DFT results

Formula; Symmetry; Case; Theory; Result; lab value
orthorhombic InGa2N3; C2221; -; PBEsol; calculated Eg 0.75 eV; -
cubic TiGeO4; F-43m; at 1.5 GPa; B3PW91; calculated minimum direct band gap 6.543 eV; -
monoclinic YSc2InN4; P2/m; -; HSE06; calculated minimum direct band gap 1.857 eV; -
rhombohedral Ga3AlO6; R3; +1% biaxial strain in the (0001) plane; GFN1-xTB (tight binding); mean atomic volume 10.5 Å³/atom; -
monoclinic Sn5Cd3O8; Cm; +2.4% biaxial strain in the (001) plane; rVV10; "total energy per atom referenced to zero strain 2.445 meV atom⁻¹; mean in-plane stress (negative in compression) 0.866 GPa"; -
monoclinic Al6PAs3Sb2; Cm; at 2 GPa; HSE06@PBE; calculated minimum direct band gap 1.647 eV; -
tetragonal Li2TaNbO6; P4/m; -; PBEsol; electron effective mass m* 0.44 m₀; -
WS2; -; nanosheet, +1.5% uniaxial strain along a shortest lattice vector; PBE0@PBE; electron affinity 3.44 eV; -
AuCo2Sn; P-6m2; spins ferromagnetic; LAK; "DOS within ~0.4 eV of EF 0.538 states/eV per atom; spin polarization near EF -39.36 %; largest atomic spin magnetic moment 1.619 μ_B"; -
alpha-PbO2-type GeO2; Pbcn; -; HSE06@PBE; calculated minimum direct band gap 3.132 eV; GeO2 (rutile, P42/mnm): optical gap = 5.35 eV (direct-allowed transition)
monoclinic Fe4PtNi3; C2/m; +0.5% biaxial strain in the (001) plane; PBE; mean atomic volume 12.1 Å³/atom; -
orthorhombic AuGaSeTe; I212121; -; PBEsol+D3; ΔHf -0.11 eV atom⁻¹; -